Task: estimate the HSE06 ΔSCF on r²SCAN+rVV10 geometries result for a C atom (bonded to 3 H and Si; C-Si 1.84 Å) of intact adsorbed SiMe2(NMe2)2 on dehydrated a-SiO$_2$ (strained, exposed Si sites, 1.4 free OH nm⁻²) (adsorption density 0.69 nm⁻²) (remark: its lab check passed, but had no case like this; one small patch, and a learned potential made the glass; the surface is metastable, as it has a lower form).
Answer: core-level C 1s binding energy (from the vacuum level of the adsorbate-free surface, calibrated to one measured line) 290.29 eV